DFT results

Q: What does PET-MAD-S 1.6 (machine-learned potential) give for NbW<sub>5</sub> [No. 65]?
A: The shear modulus (Hill average) is 107.8 GPa and the Young's modulus (Hill average) is 276.0 GPa.